DFT results

At the r²SCAN level, monoclinic ordered Sn₀.₅Si₀.₅ [Cm, No. 8] shows a volume of 27.0 Å³ per atom.
According to DFT-LDA, tetragonal ordered Ga₀.₂Al₀.₈As₀.₈Sb₀.₂ [I4̄m2, No. 119] has an energy of formation of -0.37 eV per atom.
At the GGA-PBEsol level, tetragonal Rb₃CdH₅ [I4/mcm, No. 140] shows a computed band gap of 2.94 eV.
According to r²SCAN, K2CaI4 [C2/m] (remark: doubtful) has a mean electron mass of 0.75 electron masses.
At the rVV10 level, In2Ga2S3Te [Cm] shows an energy of formation of -0.55 eV per atom.
According to r²SCAN, rhombohedral BeCd₆SeTe₆ [R3m, No. 160] has a computed band gap of 1.02 eV.
According to GGA-PBEsol, Ni5Au [P4/mmm] has a bulk modulus of 213 GPa.
According to GFN1-xTB (tight binding), tetragonal Sn₈PbSi [I4̄, No. 82] has a bulk modulus of 59 GPa.
According to GGA-PBEsol, rhombohedral Ba₂CoAl [R3m, No. 160] has an elastic Debye temperature of 93.01 K.
According to r²SCAN, MgSc3FeCo [I4/mmm] has an energy of formation of -0.10 eV per atom.
At the SevenNet-0 (machine-learned potential) level, monoclinic Sc₄S₃O₅ [Cm, No. 8] shows a shear modulus (Hill average) of 25.96 GPa, a Young's modulus (Hill average) of 68.23 GPa, a highest zone-centre vibration of the computed cell of 664.8 cm⁻¹, a Poisson's ratio (Hill average) of 0.314, a longitudinal speed of sound in a polycrystal of 5.686 km/s and a transverse speed of sound in a polycrystal of 2.960 km/s.
According to r2SCAN+rVV10, monoclinic LaFe₂Si [C2/m, No. 12] has a volume of 18.6 Å³ per atom.
At the RPA@r2SCAN level, tetragonal V₂MoRu [P4/mmm, No. 123] shows an energy of formation of -0.29 eV per atom.
According to r²SCAN, rhombohedral In₄AlNSb₄ [R3m, No. 160] has a density of 5.481 g/cm³, a mean distance to the nearest neighbour of 2.592 Å, a lattice constant a of 4.374 Å, a lattice constant c of 54.16 Å and a mean distance from the N site to its 4 nearest neighbours of 2.458 Å.
According to GGA-PBEsol, hexagonal LaRh₂Zn₃ [P6/mmm, No. 191] has a resistivity at 300 K of 20.8 μΩ cm.
At the GGA-PBEsol level, orthorhombic Cu₂CdSiSe₄ [Pmn2₁, No. 31] ([010] axis strained uniaxially by +3%) shows a computed smallest direct gap of 0.340 eV.
At the GGA-PBEsol level, CaScCuTe3 [Cmcm] (remark: without LO-TO splitting) shows a top optical phonon of 231 cm⁻¹.
According to GGA-PBEsol, rhombohedral SbAlF₆ [R3̄, No. 148] (at the lattice parameters of IrAlF₆) (remark: without LO-TO splitting) has a top optical phonon of 597 cm⁻¹.
According to DFT-LDA, cubic ZrPt₂Zn [Fm3̄m, No. 225] has a density of states within about 0.2 eV of the Fermi level of 0.490 states/eV per atom and a mean Fermi velocity of 6.784 10⁵ m/s.
At the r²SCAN level, trigonal ordered Mg₀.₅Zn₀.₅S₀.₇₅Se₀.₂₅ [P3m1, No. 156] (remark: without LO-TO splitting) shows a top optical phonon of 390 cm⁻¹.
According to MACE-MPA-0 (machine-learned potential), tetragonal ordered Pt₂Ge₀.₅Si₀.₅ [P4/mmm, No. 123] has a volume of 16.3 Å³ per atom.
According to MS-PBEl, rhombohedral Mg₂AlBiO₆ [R3, No. 146] has an energy of formation of -2.09 eV per atom.
According to HSE12s, tetragonal IrCoGe₄ [P4/mmm, No. 123] has a computed band gap of 0.00 eV.
According to SevenNet-l3i5 (machine-learned potential), cubic Ca₆Si₂O [Fm3̄m, No. 225] has a shear modulus (Hill average) of 27.22 GPa, a Young's modulus (Hill average) of 67.66 GPa, an elastic constant C11 of 71.52 GPa, an elastic constant C12 of 30.05 GPa, an elastic constant C44 of 32.65 GPa and a Poisson's ratio (Hill average) of 0.243.